Computed values

O-site N complexed with added H near the boundary between amorphous Al2O3 and the (001) face of bixbyite In2O3, 7.2 Å into the bixbyite In2O3 from interface 1; HSE (remark: one site in one model; a metastable level; the passivant doesn't stay bonded at the defect; a nearby site is lower; a lower state of another sort isn't counted; includes a wider rearrangement of the stack; an unsure charge correction; its depth differs with its charge; this method missed its lab check); +5/+4 transition level above the VBM of bixbyite In2O3 1.83 eV